Simulation summary

| compound | space group | case | theory | result |
|---|---|---|---|---|
| Ti4MoC4N | R-3m | O substituting for N, 1 in 4 | HSE06 | density of states N(E) averaged over approximately EF ± 0.4 eV 0.278 states/eV per atom |
| Ti₄RhBi₂ | C2/c | neutral antisite Bi on the Rh sublattice, 28-atom host supercell | HSE06 | density of states N(E) averaged over approximately EF ± 0.4 eV 0.677 states/eV per atom |
| HfZr5Al6 | Imm2 | close pair | PBEsol | density of states N(E) averaged over approximately EF ± 0.4 eV 0.794 states/eV per atom; energy of the pair relative to the two isolated defects 0.003 eV |
| CuInGa₄O₈ | F-43m | neutral Ga vacancy, 28-atom host supercell | HSE06 | density of states N(E) averaged over approximately EF ± 0.4 eV 0.007 states/eV per atom; net magnetic moment of the simulation cell (spin only) 3 Bohr magnetons; maximum atom-resolved spin moment 0.880 Bohr magnetons |